DFT results

With DD-r2SCANH, we obtain for SiB6O11 (C2) a difference between the lowest direct and fundamental band gaps (E_dir − E_g) in DD-r2SCANH of 0.00 eV.
Calculations on cesium lithium sulfate (Pna2_1) with DD-r2SCANH with spin-orbit coupling yield a difference between the lowest direct and fundamental band gaps (E_dir − E_g) in DD-r2SCANH of 0.00 eV.
With DD-r2SCANH, we obtain for beryllium carbonate (P2_13) a difference between the lowest direct and fundamental band gaps (E_dir − E_g) in DD-r2SCANH of 0.05 eV.
With DD-r2SCANH with spin-orbit coupling, we obtain for lithium barium telluride (Li4BaTe3) (P4/mmm) a difference between the lowest direct and fundamental band gaps (E_dir − E_g) in DD-r2SCANH of 0.00 eV.
With DD-r2SCANH with spin-orbit coupling, we obtain for orthorhombic mercuric oxide a difference between the lowest direct and fundamental band gaps (E_dir − E_g) in DD-r2SCANH of 0.46 eV.
Calculations on sodium yttrium gallium oxide (Na3Y2GaO6) (C2/m) with DD-r2SCANH with spin-orbit coupling yield a difference between the lowest direct and fundamental band gaps (E_dir − E_g) in DD-r2SCANH of 0.00 eV.
With DD-r2SCANH with spin-orbit coupling, we obtain for Tl2MgC2O6 (R-3m) a difference between the lowest direct and fundamental band gaps (E_dir − E_g) in DD-r2SCANH of 0.10 eV.
With DD-r2SCANH with spin-orbit coupling, we obtain for CuPSe4 (C2/c) a difference between the lowest direct and fundamental band gaps (E_dir − E_g) in DD-r2SCANH of 0.03 eV.
Calculations on Na2ZnSiS4 (Pc) with DD-r2SCANH with spin-orbit coupling yield a difference between the lowest direct and fundamental band gaps (E_dir − E_g) in DD-r2SCANH of 0.14 eV.
Calculations on beta-sodium metavanadate with DD-r2SCANH yield a difference between the lowest direct and fundamental band gaps (E_dir − E_g) in DD-r2SCANH of 0.06 eV.
With DD-r2SCANH, we obtain for aluminum metaphosphate (P-3c1) a difference between the lowest direct and fundamental band gaps (E_dir − E_g) in DD-r2SCANH of 0.02 eV.
Calculations on BeMg2TeO6 (Pnma) with DD-r2SCANH with spin-orbit coupling yield a difference between the lowest direct and fundamental band gaps (E_dir − E_g) in DD-r2SCANH of 0.02 eV.
With DD-r2SCANH, we obtain for sodium metasilicate (Cmc2_1) a difference between the lowest direct and fundamental band gaps (E_dir − E_g) in DD-r2SCANH of 0.31 eV.
Calculations on Tl3BrF2 (Cmcm) with DD-r2SCANH with spin-orbit coupling yield a difference between the lowest direct and fundamental band gaps (E_dir − E_g) in DD-r2SCANH of 0.07 eV.
Calculations on LuK2Te2Cl (P6_3/mmc) with DD-r2SCANH with spin-orbit coupling yield a difference between the lowest direct and fundamental band gaps (E_dir − E_g) in DD-r2SCANH of 0.83 eV.
With DD-r2SCANH with spin-orbit coupling, we obtain for LaScOSe2 (P21/m) a difference between the lowest direct and fundamental band gaps (E_dir − E_g) in DD-r2SCANH of 0.00 eV.
Calculations on lithium strontium silver telluride (LiSrAgTe2) (P2/m) with DD-r2SCANH with spin-orbit coupling yield a difference between the lowest direct and fundamental band gaps (E_dir − E_g) in DD-r2SCANH of 0.00 eV.
With DD-r2SCANH with spin-orbit coupling, we obtain for rubidium hexafluorobismuthate (R-3) a difference between the lowest direct and fundamental band gaps (E_dir − E_g) in DD-r2SCANH of 0.18 eV.
Calculations on PdAcYSe2S (Cmcm) with DD-r2SCANH with spin-orbit coupling yield a difference between the lowest direct and fundamental band gaps (E_dir − E_g) in DD-r2SCANH of 0.19 eV.
Calculations on sodium nitrate (C2/c) with DD-r2SCANH yield a difference between the lowest direct and fundamental band gaps (E_dir − E_g) in DD-r2SCANH of 0.15 eV.
With DD-r2SCANH with spin-orbit coupling, we obtain for Lu2GeO5 (C2/c) a difference between the lowest direct and fundamental band gaps (E_dir − E_g) in DD-r2SCANH of 0.00 eV.
Calculations on Al2CdSeS3 (Pc) with DD-r2SCANH with spin-orbit coupling yield a difference between the lowest direct and fundamental band gaps (E_dir − E_g) in DD-r2SCANH of 0.03 eV.
Calculations on NiPS (P21/c) with DD-r2SCANH yield a difference between the lowest direct and fundamental band gaps (E_dir − E_g) in DD-r2SCANH of 0.26 eV.
Calculations on lithium beryllium nitride (Li4BeN2) (R-3m) with DD-r2SCANH yield a difference between the lowest direct and fundamental band gaps (E_dir − E_g) in DD-r2SCANH of 0.54 eV.
Calculations on sodium calcium arsenide (NaCaAs) (F-43m) with DD-r2SCANH with spin-orbit coupling yield a difference between the lowest direct and fundamental band gaps (E_dir − E_g) in DD-r2SCANH of 0.03 eV.
Calculations on LaCdAsO (P4/nmm) with DD-r2SCANH with spin-orbit coupling yield a difference between the lowest direct and fundamental band gaps (E_dir − E_g) in DD-r2SCANH of 0.00 eV.
With DD-r2SCANH with spin-orbit coupling, we obtain for rubidium potassium gold antimonide (RbKAuSb) (Pmmn) a difference between the lowest direct and fundamental band gaps (E_dir − E_g) in DD-r2SCANH of 0.00 eV.
Calculations on potassium copper sulfide (KCu3S2) (C2/m) with DD-r2SCANH with spin-orbit coupling yield a difference between the lowest direct and fundamental band gaps (E_dir − E_g) in DD-r2SCANH of 0.07 eV.
Calculations on BeP2O6 (P6/mcc) with DD-r2SCANH yield a difference between the lowest direct and fundamental band gaps (E_dir − E_g) in DD-r2SCANH of 0.00 eV.
Calculations on Na2S3O10 (C2) with DD-r2SCANH yield a difference between the lowest direct and fundamental band gaps (E_dir − E_g) in DD-r2SCANH of 0.01 eV.
Calculations on LiLaTiO4 (Ama2) with DD-r2SCANH with spin-orbit coupling yield a difference between the lowest direct and fundamental band gaps (E_dir − E_g) in DD-r2SCANH of 0.12 eV.
With DD-r2SCANH with spin-orbit coupling, we obtain for cesium gold oxide (CsAuO2) (Cmcm) a difference between the lowest direct and fundamental band gaps (E_dir − E_g) in DD-r2SCANH of 0.34 eV.